DFT results

Task: estimate the transition-state theory on optB88-vdW//r²SCAN+rVV10 result for the reaction O-H* + Ru(EtCp)2 → O-Ru(EtCp)* + EtCpH (Ru(EtCp)2 = bis(ethylcyclopentadienyl)ruthenium) at a full inhibitor layer of benzotriazole (bound by benzotriazole + OH* → C6H4N3* + H2O; 2.1 per nm²), less one molecule per cell, on a-SiO2 with an OH site density of 4.1 sites/nm² (lateral cell area 1.45 nm², under 10 Pa of gas) (remark: not checked against measurements; one patch of a glass that a learned potential made; the product can fall back, so it assumes a further step that takes 1 s; the reference layer relaxed to a lower form; the slab has a lower form; with estimated vibrations).
Answer: log10 of the net rate per site in s⁻¹, ignoring competing reactions (150 °C) -11.3, log10 of the net rate per site in s⁻¹, ignoring competing reactions (250 °C) -10.1 and log10 of the net rate per site in s⁻¹, ignoring competing reactions (350 °C) -8.3

Task: estimate the transition-state theory on rev-vdW-DF2//r²SCAN+rVV10 result for the reaction [C4H7O]* + Ru(PhEt)(Et-chd) → [C4H7O]Ru(PhEt)* + Et-chd (Ru(PhEt)(Et-chd) = (1-ethyl-1,4-cyclohexadiene)(ethylbenzene)ruthenium) at a full inhibitor layer of butanal (bound by butanal → C4H7O* + ½ H2; 3.8 per nm²), less one molecule per cell, on bare Ru(0001) (1.57 nm² cell, gas at 10 Pa) (remark: not checked against measurements; a spectator ligand has slipped on or left its metal; from a constrained structure, not a true saddle; with estimated vibrations).
Answer: log10 of the net rate per site in s⁻¹, ignoring competing reactions (150 °C) -12.3, log10 of the net rate per site in s⁻¹, ignoring competing reactions (250 °C) -10.0 and log10 of the net rate per site in s⁻¹, ignoring competing reactions (350 °C) -8.4

Task: estimate the transition-state theory on r²SCAN+rVV10 result for the reaction [CH3O3S]* + Ru(tmm)(CO)3 → [CH3O3S]Ru(tmm)(CO)2* + CO (Ru(tmm)(CO)3 = tricarbonyl(trimethylenemethane)ruthenium) at a full inhibitor layer of methanesulfonic acid (bound by MeSO3H + NH2* → CH3SO3* + NH3; 3.4 per nm²), less one molecule per cell, on a-Si3N4 surface bearing 4.3 NH2 groups and 4.3 NH groups per nm² (lateral cell area 1.16 nm², under 10 Pa of gas) (remark: not checked against measurements; an unconfirmed saddle; its edge-sharing tetrahedra may be unusually reactive; one patch of a glass that a learned potential made; the slab has a lower form; with estimated vibrations).
Answer: log10 of the net rate per site in s⁻¹, ignoring competing reactions (150 °C) -16.0, log10 of the net rate per site in s⁻¹, ignoring competing reactions (250 °C) -13.0 and log10 of the net rate per site in s⁻¹, ignoring competing reactions (350 °C) -10.9

Task: estimate the transition-state theory on r²SCAN+rVV10 result for the reaction C4H10O3P* + H2O → BuPO3H2 + OH* at a full inhibitor layer of butylphosphonic acid (bound by BuPO3H2 + OH* → PC4H10O3* + H2O; 5.6 per nm²) on Cu native-oxide surrogate, Cu2O(100) with 5.6 bridging OH per square nanometer (lateral cell area 1.43 nm², under 10 Pa of gas) (remark: this method missed its lab check on layers' densities and losses; a higher saddle may lie on the way).
Answer: log10 of the net rate per site in s⁻¹, ignoring competing reactions (150 °C) -12.5, log10 of the net rate per site in s⁻¹, ignoring competing reactions (250 °C) -10.0, log10 of the net rate per site in s⁻¹, ignoring competing reactions (350 °C) -8.2 and log10 of the net rate per site in s⁻¹, ignoring competing reactions (450 °C) -7.0

Task: estimate the transition-state theory on ωB97M-V//r²SCAN+rVV10 result for the reaction HfCl4 → HfCl3* + Cl* at a full inhibitor layer of iodoethane (bound by EtI → C2H5* + I*; 1.7 per nm²) on a-HfO2 with an OH site density of 6.7 sites/nm² (lateral cell area 1.19 nm², under 10 Pa of gas) (remark: not checked against measurements; one patch of a glass that a learned potential made; the product can fall back, so it assumes a further step that takes 1 s; with estimated vibrations).
Answer: log10 of the net rate per site in s⁻¹, ignoring competing reactions (150 °C) -6.4, log10 of the net rate per site in s⁻¹, ignoring competing reactions (250 °C) -5.0 and log10 of the net rate per site in s⁻¹, ignoring competing reactions (350 °C) -4.1

Q: What does transition-state theory on r²SCAN+rVV10 give for the reaction MoO2Cl2 → MoO2Cl* + Cl* at a full inhibitor layer of trimethoxy(propyl)silane (bound by Si(nPr)(OMe)3 → SiC6H15O3* + ½ H2; 1.8 per nm²) on Pt (111), bare (lateral cell area 1.67 nm², under 10 Pa of gas) (remark: not checked against measurements; from a constrained structure, not a true saddle; the product can fall back, so it assumes a further step that takes 1 s; the top may be a constrained point on the way into the layer; with estimated vibrations)?
A: The log10 of the net rate per site in s⁻¹, ignoring competing reactions (250 °C) is 0.6, the log10 of the net rate per site in s⁻¹, ignoring competing reactions (400 °C) is -2.4 and the log10 of the net rate per site in s⁻¹, ignoring competing reactions (550 °C) is -4.3.

Task: estimate the transition-state theory on optB88-vdW//r²SCAN+rVV10 result for the reaction Mo(CO)6 → Mo(CO)5* + CO* at a full inhibitor layer of 1,3-dimethylimidazol-2-ylidene (bound by IMe → C5H7N2* + ½ H2; 2.6 per nm²), less one molecule per cell, on Mo (110), bare (lateral cell area 1.54 nm², under 10 Pa of gas) (remark: not checked against measurements; from a constrained structure, not a true saddle; with estimated vibrations).
Answer: log10 of the net rate per site in s⁻¹, ignoring competing reactions (150 °C) 4.2, log10 of the net rate per site in s⁻¹, ignoring competing reactions (250 °C) 4.2 and log10 of the net rate per site in s⁻¹, ignoring competing reactions (350 °C) 4.1

Q: What does transition-state theory on optB88-vdW//r²SCAN+rVV10 give for the reaction HfCl4 → HfCl3* + Cl* at a full inhibitor layer of 2,2,6,6-tetramethyl-3,5-heptanedione (enol) (bound by Hthd → C11H19O2* + ½ H2; 1.3 per nm²) on W (110), bare (lateral cell area 1.48 nm², under 10 Pa of gas) (remark: not checked against measurements; from a constrained structure, not a true saddle; the top may be a constrained point on the way into the layer; with estimated vibrations)?
A: The log10 of the net rate per site in s⁻¹, ignoring competing reactions (150 °C) is -3.9, the log10 of the net rate per site in s⁻¹, ignoring competing reactions (250 °C) is -4.3 and the log10 of the net rate per site in s⁻¹, ignoring competing reactions (350 °C) is -5.8.

Task: estimate the transition-state theory on r²SCAN+rVV10 result for the reaction Hf(NMe2)4 → Hf(NMe2)3* + NMe2* (Hf(NMe2)4 = tetrakis(dimethylamido)hafnium) at a full inhibitor layer of pyrrole (bound by pyrrole → C4H4N* + ½ H2; 4.0 per nm²) on Cu (111), bare (lateral cell area 1.48 nm², under 10 Pa of gas) (remark: not checked against measurements; the inhibitors move aside, over an unknown barrier; the product can fall back, so it assumes a further step that takes 1 s; with estimated vibrations).
Answer: log10 of the net rate per site in s⁻¹, ignoring competing reactions (150 °C) -8.2, log10 of the net rate per site in s⁻¹, ignoring competing reactions (250 °C) -10.2 and log10 of the net rate per site in s⁻¹, ignoring competing reactions (350 °C) -11.5

Q: What does transition-state theory on HSE06-D3(BJ)//r²SCAN+rVV10 give for the reaction O-H* + AlMe3 → O-AlMe2* + CH4 (AlMe3 = trimethylaluminium) at a full inhibitor layer of aniline (bound by aniline + OH* → C6H6N* + H2O; 4.5 per nm²) on a-Al2O3 with an OH site density of 7.2 sites/nm² (lateral cell area 1.11 nm², under 10 Pa of gas) (remark: not checked against measurements; one patch of a glass that a learned potential made; the slab has a lower form; with estimated vibrations)?
A: The log10 of the net rate per site in s⁻¹, ignoring competing reactions (150 °C) is -11.3, the log10 of the net rate per site in s⁻¹, ignoring competing reactions (250 °C) is -9.8 and the log10 of the net rate per site in s⁻¹, ignoring competing reactions (350 °C) is -8.8.

Q: What does transition-state theory on rev-vdW-DF2//r²SCAN+rVV10 give for the reaction C2H3O2* → C2H3O* + O* at a full inhibitor layer of acetic acid (bound by AcOH → C2H3O2* + ½ H2; 6.8 per nm²) on Co (0001), bare (lateral cell area: 1.47 nm²) (remark: r2SCAN+rVV10 missed its lab check on layers' densities and losses; faster ways of decomposing weren't searched; other bonds change too; the product can fall back, so it assumes a further step that takes 1 s; the products may lie far above their lowest places)?
A: The log10 of the net rate per site in s⁻¹, ignoring competing reactions (150 °C) is -11.7, the log10 of the net rate per site in s⁻¹, ignoring competing reactions (250 °C) is -9.5, the log10 of the net rate per site in s⁻¹, ignoring competing reactions (350 °C) is -7.9 and the log10 of the net rate per site in s⁻¹, ignoring competing reactions (450 °C) is -6.8.

Q: What does transition-state theory on HSE06-D3(BJ)//r²SCAN+rVV10 give for the reaction O-H* + Hf(NMe2)4 → O-Hf(NMe2)3* + HNMe2 (Hf(NMe2)4 = tetrakis(dimethylamido)hafnium) at a full inhibitor layer of acetylacetone (enol) (bound by Hacac + OH* → C5H7O2* + H2O; 3.1 per nm²), less one molecule per cell, on amorphous Ta2O5 with 4.7 OH per nm² (1.27 nm² cell, gas at 10 Pa) (remark: not checked against measurements; one patch of a glass that a learned potential made; other bonds change too; the slab has a lower form; with estimated vibrations)?
A: The log10 of the net rate per site in s⁻¹, ignoring competing reactions (150 °C) is 4.1, the log10 of the net rate per site in s⁻¹, ignoring competing reactions (250 °C) is 4.1 and the log10 of the net rate per site in s⁻¹, ignoring competing reactions (350 °C) is 4.0.